Simulation summary

compound  system  theory  remark  stable charge state q at EF = EV (GaN) [e]  stable charge q at the GaN conduction-band edge Fermi level position [e]
a Ga dangling bond (backed by three N) with added Br near the interface of Si3N4 on the polar faces of GaN  0.6 Å into the GaN from interface 1, the Ga face, (0001), of GaN against Si3N4  TASK  one site in one model; shallow levels aren't counted; a lower structure may be missing; the passivant also bonds to other atoms; the carrier is trapped on other atoms nearby  1  0.00
Ga vacancy (V_Ga) near the heterojunction of pseudomorphic Al0.5Ga0.5N with GaN(0001)  GaN (0001) Ga-face against Al0.5Ga0.5N, interface 1, 1.0 Å into GaN, site bonded to 4 N  TASK  one site in one model; shallow levels aren't counted; the defect moves or rebonds away from this site; includes a wider rearrangement of the stack  3  -3
oxygen vacancy near the SiO2/GaN(1-100) interface  2-coordinated site (all Si) in amorphous SiO2, 1.5 Å away from interface 1  HSE06  one site in one model; shallow levels aren't counted; the defect moves or rebonds away from this site  2  0.00
Ge on Ga's site with added H near the interface of Al2O3 on GaN(0001)  3.5 Å deep in GaN, interface 1, Ga-face (0001) GaN/Al2O3  TASK  one site in one model; shallow levels aren't counted; the passivant doesn't stay bonded at the defect; its depth differs with its charge  2  0.00